DFT results

ZnGaSnSb3 in Imm2; r²SCAN+rVV10; elongation of the equilibrium crystal shape: 1.03; flatness of the equilibrium crystal habit: 1.007; area fraction of the dominant facet family in the Wulff shape: 25 %; mean specific surface energy of the Wulff polyhedron: 0.65 J m-2; ΔEf (5 nm particle): 0.060 eV per atom; particle sphericity from the Wulff construction: 0.97
NpTaO4 in P2/c; DFT (r2SCAN); elongation of the equilibrium crystal shape: 1.46; flatness of the equilibrium crystal habit: 1.08; area fraction of the dominant facet family in the Wulff shape: 45 %; mean specific surface energy of the Wulff polyhedron: 0.946 J m-2; ΔEf (5 nm particle): -3.262 eV per atom; particle sphericity from the Wulff construction: 0.88
RbCO2F in P21/m; DFT (r2SCAN); elongation of the equilibrium crystal shape: 1.221; flatness of the equilibrium crystal habit: 1.6; area fraction of the dominant facet family in the Wulff shape: 41 %; mean specific surface energy of the Wulff polyhedron: 0.10 J m-2; ΔEf (5 nm particle): -1.935 eV per atom; particle sphericity from the Wulff construction: 0.82
orthorhombic Sb₄Sc₅Te in Immm; DFT (r2SCAN); elongation of the equilibrium crystal shape: 1; flatness of the equilibrium crystal habit: 1.007; mean specific surface energy of the Wulff polyhedron: 0.54 J m-2; ΔEf (5 nm particle): -1.056 eV per atom; particle sphericity from the Wulff construction: 0.81
Pt5Cd in Cmmm; r²SCAN+rVV10; elongation of the equilibrium crystal shape: 1; flatness of the equilibrium crystal habit: 1.01; mean specific surface energy of the Wulff polyhedron: 2.00 J m-2; ΔEf (5 nm particle): 0.076 eV per atom; particle sphericity from the Wulff construction: 0.94
hexagonal Al₃Hf₅N in P6₃/mcm; DFT (r2SCAN); elongation of the equilibrium crystal shape: 1.01; flatness of the equilibrium crystal habit: 1; area fraction of the dominant facet family in the Wulff shape: 39 %; mean specific surface energy of the Wulff polyhedron: 1.98 J m-2; ΔEf (5 nm particle): -0.472 eV per atom; particle sphericity from the Wulff construction: 0.96
orthorhombic AlCZr₃ in Cmcm; DFT (r2SCAN); elongation of the equilibrium crystal shape: 1.07; flatness of the equilibrium crystal habit: 1.12; area fraction of the dominant facet family in the Wulff shape: 28 %; mean specific surface energy of the Wulff polyhedron: 1.96 J m-2; ΔEf (5 nm particle): -0.397 eV per atom; particle sphericity from the Wulff construction: 0.94
tetragonal Cu₂Si₂Sm in I4/mmm; DFT (r2SCAN); elongation of the equilibrium crystal shape: 1; flatness of the equilibrium crystal habit: 1.194; area fraction of the dominant facet family in the Wulff shape: 51 %; mean specific surface energy of the Wulff polyhedron: 1.49 J m-2; ΔEf (5 nm particle): -0.454 eV per atom; particle sphericity from the Wulff construction: 0.94
Ag7Sn in Fm-3m; r²SCAN+rVV10; elongation of the equilibrium crystal shape: 1; flatness of the equilibrium crystal habit: 1; area fraction of the dominant facet family in the Wulff shape: 47 %; mean specific surface energy of the Wulff polyhedron: 1.117 J m-2; ΔEf (5 nm particle): 0.156 eV per atom; particle sphericity from the Wulff construction: 0.95
pyrochlore gadolinium zirconate; DFT (r2SCAN); elongation of the equilibrium crystal shape: 1; flatness of the equilibrium crystal habit: 1; mean specific surface energy of the Wulff polyhedron: 1.23 J m-2; ΔEf (5 nm particle): -3.613 eV per atom; particle sphericity from the Wulff construction: 0.927
Zr3N in R-3c; DFT (r2SCAN); elongation of the equilibrium crystal shape: 1.1; flatness of the equilibrium crystal habit: 1; mean specific surface energy of the Wulff polyhedron: 1.92 J m-2; ΔEf (5 nm particle): -0.750 eV per atom; particle sphericity from the Wulff construction: 0.96
tetragonal Al₂MgN₄Si in I4̄2m; DFT (r2SCAN); elongation of the equilibrium crystal shape: 1; flatness of the equilibrium crystal habit: 1.01; area fraction of the dominant facet family in the Wulff shape: 63 %; mean specific surface energy of the Wulff polyhedron: 2.40 J m-2; ΔEf (5 nm particle): -1.249 eV per atom; particle sphericity from the Wulff construction: 0.90